PBEsol+DMFT gives the vanadium gallium carbide V2GaC (P6_3/mmc, hexagonal) a maximum dynamically screened moment of a d shell in the paramagnetic state of 0.159 Bohr magnetons, a maximum instantaneous local moment of a d shell of 1.795 Bohr magnetons and a quasiparticle mass renormalization of 1.212.